First-principles data

Q: What does DFT (r2SCAN) give for Nb5Mo4Zn [#123]?
A: The modulus of rigidity is 74.7 GPa, the modulus of elasticity is 200 GPa, the ν is 0.34, the ρ is 9.16 g/cm3, the incompressibility K is 208 GPa and the universal anisotropy index A^U is 0.30.

Task: estimate the DFT (r2SCAN) result for Bi4NiS7 [#12].
Answer: modulus of rigidity 24.3 GPa, modulus of elasticity 60.4 GPa, ν 0.24, ρ 6.43 g/cm3, incompressibility K 37.9 GPa and universal anisotropy index A^U 1.1

Q: What does DFT (r2SCAN) give for BiScTeO6 [#163]?
A: The modulus of rigidity is 64.5 GPa, the modulus of elasticity is 168 GPa, the ν is 0.30, the ρ is 6.52 g/cm3, the incompressibility K is 133 GPa and the universal anisotropy index A^U is 0.57.

Q: What does DFT (r2SCAN) give for Sc6PN2S3 [#12]?
A: The modulus of rigidity is 89.5 GPa, the modulus of elasticity is 216 GPa, the ν is 0.21, the ρ is 3.74 g/cm3, the incompressibility K is 123 GPa and the universal anisotropy index A^U is 0.14.